First-principles data

| crystal | symmetry | system | method | remark | result |
|---|---|---|---|---|---|
| InGaZnO4 | P2/m | N on O's site next to a vacancy of In, Ga and Zn ordered in rows, charge +4, C1 symmetry, local vibrational mode: the 3rd highest of 5, mainly a stretch of O-N | DFT-r2SCAN | the structure may be metastable in r2SCAN | modal KE fraction (O neighbour, 1.30 Å from defect N) 0.43; modal KE fraction (O neighbour, 1.24 Å from defect N) 0.22; modal KE fraction (O neighbour, 1.23 Å from defect N) 0.20; fractional contribution of the defect's nitrogen atom to the kinetic energy of the mode 0.15 |
| amorphous Si3N4 with 4.3 NH2 and 4.3 NH per 100 Å² of surface | - | reaction N-H* + HfCp(NMe2)3 → N-Hf(C5H5)(NMe2)2* + HNMe2 (HfCp(NMe2)3 = (cyclopentadienyl)tris(dimethylamido)hafnium) at a full inhibitor layer of butyltrihydroxysilane (bound by Si(nBu)(OH)3 + NH2* → SiC4H11O3* + NH3; 3.4 per nm²), cell footprint 1.16 nm², gas pressure set to 10 Pa | transition-state theory on optB88-vdW//r2SCAN+rVV10 | not checked against measurements; from a constrained structure, not a true saddle; its edge-sharing tetrahedra may be unusually reactive; one patch of a glass that a learned potential made; the slab has a lower form; with estimated vibrations | log10 of the rate constant from the adsorbed state in s⁻¹ at 250 °C -56.7 |
| Al(CH3)2ClF(a) → Al(CH3)2F(a) + Cl(a) on IrAl(110)-Al/Ir | - | - | harmonic transition-state theory on r2SCAN+rVV10//rev-vdW-DF2 | the same calculation in rev-vdW-DF2 missed its lab check on barriers; only an estimate, as no saddle converged | log10 of the rate constant of the forward reaction in s⁻¹ at 200 °C 7.9; log10 of the rate constant of the forward reaction in s⁻¹ at 300 °C 8.7; log10 of the rate constant of the forward reaction in s⁻¹ at 400 °C 9.4; log10 of the reverse rate constant in s⁻¹ at 300 °C, per site at unit coverages 5.1 |
| Σ3 [1-10] (33-1)/(1 1 13) asymmetrical tilt grain boundary in diamond-structure silicon | - | - | DFT-HSE06 | not checked against measurements; may not be converged | work of separation, W_sep 2.69 J m-2 |